Q: What does LDA give for antipolar orthorhombic (Pbca) ZrO2 with Ge on 6.25% of the cation sites, with the dopants filling adjacent cation planes in turn, normal to the polar phase's c axis (supercell of Zr30Ge2O64, σ_ij = 0 for all components) (remark: not checked against measurements)?
A: The shortest edge of the pseudocubic cell is 4.971 Å, the middle edge of the pseudocubic cell is 5.017 Å and the longest edge of the pseudocubic cell is 5.188 Å.

Q: What does transition-state theory on r2SCAN+rVV10 give for the reaction Si-Si + H2 → Si-H + H-Si of one molecule with one Si-Si bond in non-crystalline SiC hydrogenated to 42 at.% H (cell formula Si40C44H60) (reaction at one typical bond 2.41 Å long, with 3 C and 1 Si around the attacked silicon and 3 C and 1 Si around the outgoing one, whose remaining bonds lie 100°, 104° and 118° from the reacting bond) (remark: not checked against measurements; the glass is a bond-switching model; other bonds change too; may be several orders of magnitude too high; the highest of 4 saddles; the molecule is no longer intact at the start; the search may have missed a lower form; no tunnelling or back reaction)?
A: The log10 of the rate constant in s⁻¹ (once the molecule is beside the bond, 25 °C) is -21.7.

Q: What does harmonic transition-state theory on RPBE//rev-vdW-DF2 give for SiH4(a) → SiH3(a) + H(a) on NiSi(111)-Ni/Si (remark: the saddle is mainly another motion than the bond's breaking)?
A: The log10 of the backward rate constant in s⁻¹ (300 °C, per site at unit coverages) is 0.0 and the log10 of the reaction probability per collision from the gas (300 °C) is -5.9.

Task: estimate the PBEsol + Boltzmann transport result for Li2RhAl [F-43m] (remark: the same calculation in r2SCAN missed its lab check).
Answer: phonon-limited resistivity at 295 K 7.03 μΩ cm, phonon-limited resistivity at 373 K 9.23 μΩ cm and phonon-limited resistivity at 673 K 17.5 μΩ cm